Computed values

- unsupported 8-cation-layer (001) slab cleaved from ferroelectric o-HfO2 (Pca21), polar axis c, with 2 H2O taken up on each face per 26 Å² cell, faces named by its polarization as cut: r²SCAN+rVV10 (remark: this method missed its lab check; the film left that phase as it relaxed, and what it became depends on the search; rough, as the bare film leaves this phase) ΔE_ads per H2O vs. the bare slab (exothermic if negative) -1.602 eV
- slab model of the tetragonal ZrO2 (110) surface (P42/nmc, free-standing, 12 cation layers), indexed on a 3.6 × 3.6 × 5.2 Å cell, bare: PBEsol on r²SCAN+rVV10 geometries (remark: not checked against measurements; it may have no barrier to the lower form; only metastable) surface energy γ (mean of both faces) 1.67 J m-2, energy with respect to the bulk monoclinic (P21/c) phase 308.2 meV per cation, magnitude of the vacuum-level offset between the two faces 0.01 eV
- ruthenium aluminide (RuAl) (space group Pm-3m), W_Ru: RPBE on r²SCAN geometries (remark: not checked against measurements) E_sol(W), μ_W = E_bulk(W), μ_Ru = E_bulk(Ru) 1.37 eV
- Mg3Pd (space group P63cm), r2SCAN structure: PBEsol + Boltzmann transport with a constant mean free path (remark: the same calculation in r2SCAN missed its lab check) nH(295 K) from the magnitude of the mean Hall coefficient 23.5 ×10²² cm⁻³, Hall mobility per nanometre of carrier mean free path (T = 295 K) 0.218 cm² V⁻¹ s⁻¹
- amorphous In-Zn oxide (In:Zn = 1:3), O atom (bonded to 1 In and 3 Zn at 1.89 to 2.22 Å), defect-free, quenched sample 2: r2SCAN (remark: such values missed their lab check; a learned potential made the glass) nuclear quadrupole coupling constant C_Q of ¹⁷O 1.71 MHz, quadrupole asymmetry parameter η 0.61
- chlorine-passivated silicon (001) 2×1 surface at −3.0% strain parallel to the surface, reaction SiH4(g) + Cl* → H* + SiH3Cl(g) (exchange with a surface group; the two bonds swap partners) at a surface Si atom, 2.22 nm² cell: transition-state theory on ωB97M-V//r²SCAN+rVV10 (remark: not checked against measurements) decadic logarithm of the rate per available site in 1/s, from the gas phase over the barrier, at 1 Torr and 400 °C -9.8, decadic logarithm of the rate per available site in 1/s, from the gas phase over the barrier, at 1 Torr and 600 °C -6.8, decadic logarithm of the rate per available site in 1/s, from the gas phase over the barrier, at 1 Torr and 800 °C -4.9, decadic logarithm of the rate per available site in 1/s, from the gas phase over the barrier, at 1 Torr and 1000 °C -3.6
- hydroxylated α-cristobalite SiO2(101) (single silanols, 4.9 OH/nm²), band of the rock of CH3 bonded to N (mixed with the antisymmetric N-C stretch of CH3 bonded to N; the 4th highest in wavenumber of 4 such; one mode per cell) at the reacting site after the step O-H* + SiMe2(NMe2)2 → O-SiMe2(NMe2)* + HNMe2, 1.6 nm² cell: PBEsol (remark: not checked against measurements; the product may have lower forms) surface-normal component of the infrared intensity per cell 1.0 km/mol
- the gas-phase reaction Hf(NEtMe)4 + H2S → Hf(NEtMe)3(SH) + HNEtMe: ωB97M(2)//PBE0-D3(BJ) (remark: not checked against measurements; the barrier from the reactants' complex may be much higher) apparent enthalpy barrier of the single step at 298 K, relative to infinitely separated reactants 4.8 kJ/mol
- bare Ru(0001) surface, band of the antisymmetric B-Cl stretch of Cl bonded to B and Ru (mixed with the Ru-B stretch of B bonded to two Cl and three Ru; one mode per cell) at the reacting site after the step BCl3 → BCl2* + Cl*, 1.0 nm² cell: rev-vdW-DF2 (remark: the product may have lower forms) average interatomic distance in the bonds that stretch 1.883 Å
- H2SO4-assisted Si(NH2)3-NHSiH3 + H2O reaction (aqueous Si–N cleavage, silicon nitride cluster model), 3 further explicit waters, etchant at 1 mol/L, its parts already together, associative path: ωB97M-V/SMD//B3LYP-D4 (remark: this method missed its lab check; the vibrations don't confirm a saddle) Gibbs energy of the sixth transition state relative to the separated reactants (H transfer, 25 °C) -88.4 kJ/mol
- abstraction reaction BBr3 + CH3 → BBr2 + CH3Br in the gas phase: transition-state theory with Eckart tunneling on ωB97M-V//ωB97X-D3(BJ) high-pressure-limit log₁₀(reaction efficiency per collision) at 100 °C -20.0, high-pressure-limit log₁₀(reaction efficiency per collision) at 200 °C -16.6, high-pressure-limit log₁₀(reaction efficiency per collision) at 300 °C -14.3, high-pressure-limit log₁₀(reaction efficiency per collision) at 400 °C -12.7
- H2S adsorbed on bare Cu2O(111), coverage 0.81 per nm², intact: HSE06-D3//r²SCAN+rVV10 (remark: not checked against measurements; distant slab atoms move, so it may depend on the cell's size; the surface is metastable, as it has a lower form) adsorption energy (negative if bound) -1.35 eV